Computed values

amorphous Ga-Zn oxide (Ga:Zn = 1:1), O atom (bonded to 2 Ga and 2 Zn; 3.67 Å from the defect) at an O vacancy (charge 0; the missing O was bonded to 2 Ga and 2 Zn; nearest metals Zn at 1.7 Å, Ga at 1.8 Å, Ga at 1.8 Å, Zn at 2.6 Å and Zn at 3.1 Å) / DFT-r2SCAN (remark: not checked against measurements; a learned potential made the glass; with the core hole its sign may differ) / initial-state O 1s binding-energy shift (relative to its element's mean in the defect-free film) 0.12 eV / initial-state O 1s binding-energy shift (relative to the same atom without the defect) 0.01 eV
α-cristobalite SiO2(101) surface with 4.9 single silanol groups per nm², band of the C-H stretch of CH bonded to two C (5 modes per cell) at the reacting site after the step O-H* + SiPh(OMe)3 → O-SiPh(OMe)2* + MeOH, simulation cell of 1.6 nm² / rev-vdW-DF2 (remark: such values missed their lab check in r2SCAN+rVV10; the product may have lower forms) / harmonic wavenumber (intensity-weighted mean) 3084 cm-1
SiHI3 adsorbed on Cu(111) / detailed balance with unit sticking on optB88-vdW//rev-vdW-DF2 (remark: the same calculation in rev-vdW-DF2 missed its lab check on binding energies; some starts fell apart, so it may be short-lived) / log10 of the desorption rate constant in s⁻¹ (200 °C) 7.3 / log10 of the desorption rate constant in s⁻¹ (300 °C) 8.9 / log10 of the desorption rate constant in s⁻¹ (400 °C) 9.9
amorphous 1:3:2 indium-gallium-zinc oxide, O atom (neighbours Ga at 1.84 Å (which has 4 O), Ga at 1.88 Å (3 O), Zn at 2.03 Å (4 O), Zn at 2.37 Å (5 O); 2.85 Å from the defect) at an O vacancy (charge +1; the missing O was bonded to 1 In, 1 Ga and 2 Zn; nearest metals Ga at 1.6 Å, Zn at 1.8 Å, In at 2.6 Å, Zn at 2.8 Å and Ga at 3.4 Å) / HSE06 on r2SCAN geometries (remark: not checked against measurements; a learned potential made the glass; this form is never the stable one in HSE06) / isotropic ¹⁷O hyperfine coupling -53.1 MHz / principal ¹⁷O hyperfine value (smallest in size) -41.8 MHz / principal ¹⁷O hyperfine value (middle in size) -42.5 MHz / principal ¹⁷O hyperfine value (largest in size) -74.8 MHz
one Mo atom on free-standing monolayer 1H-MoS2 with one S vacancy in the upper face, at 4% biaxial tension / rev-vdW-DF2 on r2SCAN+rVV10 geometries (remark: not checked against measurements; the top is a crossing of two electronic states; a lower path may be missing; a trap on the path costs more to leave; leaving the opening costs more) / barrier to pass through the sheet from where it lands (from above) 1.87 eV / barrier to pass through the sheet from where it lands (from below) 2.34 eV
Pca2₁ ZrO2 with 3.12% Ba on cation sites, compensated by vacancies on 1.56% of O sites, film orientation (001), biaxial strain -2%, one Zr31BaO63 SQS, switching path: uniform, polar ↔ spacer layer swap / r2SCAN+rVV10 / mean travel of the anions relative to the cations 0.574 Å / effective charge of an anion over its travel -2.04 e
a-Ta2O5 with an OH site density of 4.7 sites/nm², reaction C4H12NOSi* + H2 → C4H13NOSi + H* at a full inhibitor layer of bis(dimethylamino)dimethylsilane (bound by SiMe2(NMe2)2 + H* → SiC4H12N* + C2H7N; 3.1 per nm²), supercell area 1.27 nm², p_gas = 10 Pa / transition-state theory on HSE06-D3(BJ)//r2SCAN+rVV10 (remark: r2SCAN+rVV10 missed its lab check on layers' densities and losses; one patch of a glass that a learned potential made; the slab has a lower form; with estimated vibrations) / Arrhenius activation energy of desorption of the gaseous product (250 °C) 0.93 eV / log10 of the rate constant of desorption of the gaseous product in s⁻¹ (250 °C) 10.6
Σ51 (551)[1-10] symmetric tilt grain boundary in bcc W / LAK + Landauer transport (remark: the same calculation in r2SCAN missed its lab check) / specific resistance 1.52 fΩ m² / mean electron reflection probability 51.8 % / Landauer conductance per area 0.3396 ×10¹⁵ S/m²
monoclinic ZrO2, C_i, charge +3, spin 1/2, about C1 symmetry, nucleus: O with 1 C at 1.35 Å and 3 Zr at 2.21 to 2.35 Å, 1.35 Å from the atom with the most spin / DFT-HSE06 (remark: this charge is never the stable one) / isotropic ¹⁷O hyperfine coupling a -35.5 MHz / axial ¹⁷O hyperfine coupling b (A∥ = a + 2b) -18.2 MHz / quadrupole coupling eQVzz/h of ¹⁷O -7.59 MHz / field-gradient asymmetry η 0.30 / net spin on the atom (in its Voronoi cell) 0.099 electrons / net s spin on the atom (in its PAW sphere) 0.004 electrons
gas-phase reaction BMe2(OH) → BMe(OH) + Me / a collision-limit estimate on r2SCAN-D4//PBE0-D3(BJ) (remark: not checked against measurements) / log10 of an upper bound on the high-pressure rate constant in s⁻¹ (200 °C) -25.7 / log10 of an upper bound on the high-pressure rate constant in s⁻¹ (300 °C) -18.0 / log10 of an upper bound on the high-pressure rate constant in s⁻¹ (400 °C) -12.5
gas-phase reaction BiMe2(NH2) → BiMe2 + NH2 / r2SCAN-D4//PBE0-D3(BJ) (remark: not checked against measurements) / bond dissociation enthalpy at 298 K 220.7 kJ/mol
the gas-phase dissociative electron attachment e⁻ + CI3 → CI2 + I⁻ / r2SCAN-D4//ωB97X-D3(BJ) (remark: not checked against measurements) / thermochemical threshold energy at 0 K -1.05 eV
0°-aligned InSe bilayer with one layer shifting laterally from AbbA BccB to AbbA CaaC registry, sites labeled bottom to top, uppercase for anions and lowercase for cations / r2SCAN+rVV10 / lattice constant (fixed at the lone layer's) 4.005 Å
a shorted capacitor of wurtzite Ga0.67Sc0.33N (0001) between N-ended WN(0001) electrodes, 8 cation planes thick, ordered alloy with zigzag chains of the rarer cation, NiAs-type WN strained to fit the film, abrupt single-domain model, planes counted from the interface that the polarization points away from / r2SCAN+rVV10 (remark: not checked against measurements; an electrode reconstructed) / out-of-plane polar cation-anion offset in cation plane 1 0.49 Å / out-of-plane polar cation-anion offset in cation plane 2 0.56 Å / out-of-plane polar cation-anion offset in cation plane 3 0.57 Å / out-of-plane polar cation-anion offset in cation plane 4 0.57 Å / out-of-plane polar cation-anion offset in cation plane 5 0.57 Å / out-of-plane polar cation-anion offset in cation plane 6 0.55 Å
fluorinated bixbyite Y2O3(111), with 3.1 F per nm², reaction Y* + 3 F* + Sn(acac)2(g) → Y vacancy + YF2(acac)(g) + SnF(acac)(g) at a top Y atom (originally bonded to 3 O and 3 F), 1.94 nm² cell / RPBE//r2SCAN+rVV10 (remark: r2SCAN+rVV10 missed its lab check on which materials etch) / overall reaction energy per atom removed 4.92 eV
low-density non-crystalline InGaZnO4 (mass density 5.24 g/cm³), O atom (bonded to 2 Ga and 1 Zn; 2.99 Å from the defect) at an O vacancy holding two H (charge +2; as one H on metal and a hydroxyl; the missing O was bonded to 2 In and 2 Zn; nearest metals In at 2.0 Å, In at 2.2 Å, Zn at 2.2 Å, Zn at 2.3 Å and Ga at 3.4 Å) / DFT-r2SCAN (remark: not checked against measurements; a learned potential made the glass; without the cell's charged background, about 0.2 eV higher per unit of positive charge; with the core hole its sign may differ) / initial-state O 1s binding-energy shift (relative to its element's mean in the defect-free film) -0.39 eV / initial-state O 1s binding-energy shift (relative to the same atom without the defect) 0.22 eV
amorphous 1:1:4 indium-gallium-zinc oxide, O atom (neighbours Zn at 1.95 Å (which has 3 O), Zn at 1.95 Å (4 O), Zn at 1.96 Å (4 O), Zn at 2.18 Å (5 O); 3.51 Å from the defect) at an O vacancy (charge +1; the missing O was bonded to 4 Zn; nearest metals Zn at 2.0 Å, Zn at 2.1 Å, Zn at 2.2 Å, Zn at 3.2 Å and Zn at 3.3 Å) / DFT-r2SCAN (remark: a learned potential made the glass; this form is never the stable one in HSE06) / net s spin on the atom (in its PAW sphere) 0.004 electrons / net p spin on the atom (in its PAW sphere) 0.042 electrons
aqueous cleavage of the Sn-O bond of Sn(CH3)(OH)2-OSn(OH)2CH3 (a cluster model of a tin-oxo resist) by HF with H3O⁺, reactants plus 3 explicit H2O, preformed etchant complex conc. 1 M, incoming group attaches to the metal first / ωB97M-V/C-PCM//B3LYP-D4 (remark: this method missed its lab check; the metal has fewer neighbors than in many solids, so may react far more easily than its film; the metal may hold too few waters; ωB97M-V's barriers on metals are below measured ones; forms with a further bridge, which can be much lower, were left out) / Gibbs energy barrier at 25 °C (largest rise from the reactants or any minimum reached first) 52.3 kJ/mol / log10 of the Eyring rate per bond in s⁻¹ (25 °C, 1 mol/L of preassociated etchant) 3.6
AlMeCl2 adsorbed on Si0.5Ge0.5(100)-(2×1), with one H on each dimer atom, coverage 0.82 per nm², intact / r2SCAN+rVV10 (remark: one random arrangement of the alloy) / net Bader charge on the adsorbate -0.01 e / vacuum level shift on adsorption 0.19 eV
amorphous Ga-Zn-O with Ga:Zn = 1:5, Ga atom (neighbours O at 1.80, 1.84, 1.87 and 1.90 Å; nearest metal Zn at 2.69 Å; 2.67 Å from the defect) at an O vacancy holding two H (charge +1; as two H on metals; the missing O was bonded to 2 Ga and 1 Zn; nearest metals Ga at 1.7 Å, Zn at 1.8 Å, Ga at 2.9 Å, Zn at 3.5 Å and Zn at 3.5 Å) / DFT-r2SCAN (remark: a learned potential made the glass; this form is never the stable one in HSE06) / net s spin on the atom (in its PAW sphere) -0.002 electrons / net p spin on the atom (in its PAW sphere) -0.002 electrons / net d spin on the atom (in its PAW sphere) 0.001 electrons
gaseous MoSCl⁺, triplet, cation of: chlorosulfidomolybdenum / ωB97M-V//ωB97X-D3(BJ) (remark: the singlet is spin-contaminated, so the true gap is probably about twice this) / electronic energy of the singlet relative to the triplet 0.38 eV
bond scission in a free ZrCl(NH2) molecule to form ZrCl and NH2 / r2SCAN-D4//ωB97X-D3(BJ) (remark: not checked against measurements; a ground state's spin is unsure) / bond dissociation energy at 0 K 4.27 eV
Mo(110) with its terrace covered by 3.6 I per nm², etch step *MoI3 + *I → MoI4(g) (the Mo is an adatom, and takes I from the terrace), cell area 1.12 nm² / rev-vdW-DF2//r2SCAN+rVV10 (remark: not checked against measurements) / reaction energy (to the adsorbed products, before desorption) -0.04 eV
gas-phase reaction HfCl4(PH3) → HfCl4 + PH3 / a collision-limit estimate on r2SCAN-D4//PBE0-D3(BJ) (remark: not checked against measurements; at the collision or kT/h limit) / log10 of an upper bound on the high-pressure rate constant in s⁻¹ (300 °C) 13.1
(0001) face of beta-Si3N4 carrying 6.0 NH2 and 6.0 NH groups per square nanometer, etch step (*N)2(*NH)SiCl + HF(g) → (*N)2SiClF···*NH2 (HF adding across the Si-N back bond (to *NH)), in-plane cell area of 1.50 nm² / r2SCAN+rVV10 / Si-F distance at the transition state (a bond that the reaction forms) 2.27 Å / N-H distance at the transition state (a bond that the reaction forms) 1.06 Å / F-H distance at the transition state (a bond that the reaction breaks) 1.49 Å / lower bound on the transition state's imaginary frequency 317 cm-1
reaction SnHBr3(g) + e⁻ → SnHBr2⁻(g) + Br(g) / CCSD(T)//ωB97X-D3(BJ) (remark: not checked against measurements) / thermochemical threshold energy at 0 K -0.18 eV
gas-phase reaction InMe2(NHMe) → InMe2 + NHMe / a collision-limit estimate on CCSD(T)//PBE0-D3(BJ) (remark: not checked against measurements) / log10 of an upper bound on the high-pressure rate constant in s⁻¹ (200 °C) -13.3 / log10 of an upper bound on the high-pressure rate constant in s⁻¹ (300 °C) -7.7 / log10 of an upper bound on the high-pressure rate constant in s⁻¹ (400 °C) -3.8
deprotonation of [Fe(H3SiO4)(H2O)5]²⁺ in water to give [Fe(H3SiO4)(OH)(H2O)4]⁺ and H⁺, ligand, in any protonation state: silicate / LC-ωPBE-D3(BJ)/SMD//B3LYP-D4 with no outer waters and a literature proton hydration energy (remark: the same calculation in ωB97M-V/SMD missed its lab check; the method's mean absolute error on like measurements is 4.1 log units) / pKa at 25 °C 0.4
Cl substituting for Co at the coincidence interface of Si-terminated CoSi2(111) with Si-terminated 3C-SiC(111), substitutional solute on the Co sublattice at 1.9 Å from the interfacial plane, 1.10 nm² per solute, 9:13 supercell matching, rotation 13.9°, in-plane strain in SiC of 1.5% and 1.5% / DFT-r2SCAN (remark: not checked against measurements; an idealized interface, with no sites tried inside the SiC; a lower, rearranged form isn't counted) / segregation energy from a substitutional site in bulk CoSi2 (negative if bound) -0.83 eV
orthorhombic Al2Ti (space group #65), Ti lattice sites left vacant at random, 6.2 defects per 100 lattice sites, i.e. 19% of the Ti sublattice / DFT-PBEsol / typical distance from Ti to the nearest Ti 2.94 Å / typical distance from Ti to the nearest Al 2.71 Å / typical distance from Al to the nearest Al 2.71 Å
an isolated pair of neutral Ne and In atoms, lowest electronic state found, positive if the In end is positive / scalar-relativistic r2SCAN / dipole moment (1.1 Å apart) -4.36 D / dipole moment (1.2 Å apart) -3.97 D / dipole moment (1.3 Å apart) -3.70 D / dipole moment (1.4 Å apart) -3.46 D / dipole moment (1.5 Å apart) -3.22 D / dipole moment (1.6 Å apart) -2.97 D
gas-phase reaction BCl3 + NH3 → BCl2(NH2) + HCl / PBE0-D3(BJ) (remark: not checked against measurements; the barrier from the reactants' complex may be much higher) / activation enthalpy at 298 K (one step, from separated reactants) 5.8 kJ/mol / activation entropy at 298 K and 1 bar (one step, from separated reactants) -140 J/(mol K)